| Formula | Symmetry | Method | Remark | Result |
|---|---|---|---|---|
| Bi$_3$O$_{14}$P$_3$ | C2, #5 | r²SCAN | - | net spin moment with SOC 2.00 μB per formula unit |
| Ti2Mn2Rh2GeSi | P-4m2 | r²SCAN | - | bulk modulus B 231 GPa |
| Sn$_2$MgCa$_3$ | Ibam, #72 | r²SCAN | - | average Bader volume per Ca atom 17.0 Å³; average Bader volume per Mg atom 9.4 Å³; average Bader volume per Sn atom 61.3 Å³ |
| Pt$_5$SrSi$_3$ | Cmcm, #63 | r²SCAN | - | n(Pt 5d) per atom summed over filled states 9.0; occupied Pt 5d band center relative to the Fermi level -4.01 eV; n(Si 3p) per atom summed over filled states 2.9; occupied Si 3p band center relative to the Fermi level -4.50 eV |
| MnSr$_2$Si$_2$O$_7$ melilite | - | r2SCAN+U | - | n(Mn 3d) per atom summed over filled states 5.2; occupied Mn 3d band center relative to the valence band maximum -1.85 eV; n(Si 3p) per atom summed over filled states 0.9; occupied Si 3p band center relative to the valence band maximum -4.99 eV; n(O 2p) per atom summed over filled states 5.2; occupied O 2p band center relative to the valence band maximum -3.51 eV |
| AuNi$_2$La | Pmma, #51 | r²SCAN | - | G-modulus 27.0 GPa; Young's modulus 74.5 GPa; ν 0.38; density 10.6 g/cm³; bulk modulus of elasticity 101 GPa; Ranganathan–Ostoja-Starzewski anisotropy index 7.4 |
| Zn$_3$Cu$_2$NiHf$_3$ | P-62m, #189 | r²SCAN | - | electronic density of states at the Fermi level N(E$_F$) 0.72 per eV per atom |
| Ga$_6$Ca$_2$Sr | P6/mmm, #191 | r²SCAN | metallic, and in good metals electrons carry most of the heat | ratio of bulk to shear moduli (K/G) 1.38; longitudinal acoustic velocity 4.67 km/s; shear wave velocity 2.83 km/s; average speed of sound 3.13 km/s; Debye temperature θ$_D$ 324 K; minimum lattice contribution to the thermal conductivity 0.69 W/mK |
| KRb4CsSb2 | P-6m2 | r2SCAN+rVV10 shifted to the HSE06 gap | - | refractive index extrapolated to infinite wavelength 2.57; high-frequency dielectric constant 6.62; refractive index at 589 nm 2.53; optical birefringence (λ → ∞) 0.159; birefringence at a wavelength of 589 nm 0.211; lowest photon energy with direct absorption coefficient α$_{dir}$ ≥ 1 μm⁻¹ 0.83 eV |
| HgNpGeI6 | P312 | r2SCAN+rVV10 shifted to the HSE06 gap | - | computed offset of the absorption onset above the band gap 0.04 eV; lowest photon energy with direct absorption coefficient α$_{dir}$ ≥ 10 μm⁻¹ 1.02 eV; α at 589 nm (direct transitions only) 2.7 per μm; ideal solar cell efficiency for a 0.5 μm thick absorber with direct absorption only 19.5 % |
| ReCaRa$_2$O$_6$ | Fm-3m, #225 | r²SCAN | - | average Bader volume per Ra atom 25.4 Å³; average Bader volume per Ca atom 11.0 Å³; average Bader volume per Re atom 9.2 Å³; average Bader volume per O atom 13.5 Å³ |
| Fr$_2$TeS$_2$ | Cmc2$_1$, #36 | r2SCAN+rVV10 | - | E_above_hull 0.0 meV atom⁻¹; density 5.68 g/cm³; formation energy with SOC -0.985 eV per atom |
| Cu$_2$SrBaSb$_2$ | P-3m1, #164 | r2SCAN+rVV10 | - | Sr NQCC (absolute value) 6.59 MHz; max. NQR freq. (Sr) 1.10 MHz; V$_{zz}$ at the Cu nucleus 8.63 ×10²¹ V/m²; electric field gradient asymmetry η at the copper nucleus 0.00; Cu NQCC (absolute value) 45.9 MHz; max. NQR freq. (Cu) 22.9 MHz |
| AgCu$_2$Ca$_5$ | I4/mcm, #140 | r²SCAN | - | bare Drude plasma energy 3.29 eV; unscreened plasma energy (minimum over polarisation directions) 3.07 eV; ħω of the lowest plasmon 10.10 eV; plasmonic quality factor −ε$_1$/ε$_2$ at 633 nm 1.5; solar absorptance α$_s$ (opaque) 28 %; visible transmittance T$_{vis}$ at a film thickness of 10 nm 50 % |
| RhNa$_3$F$_6$ | P2$_1$/c, #14 | r²SCAN | - | m* of holes at 8° from the normal to (001) 22 m0; effective mass of holes in the b direction 32 m0; hole mass 8° off the a-axis 39 m0 |
| In$_2$Ru | P4/mmm, #123 | r²SCAN | - | real part of the relative permittivity at 633 nm 1.0; imaginary part of the dielectric function at 633 nm 5.9 |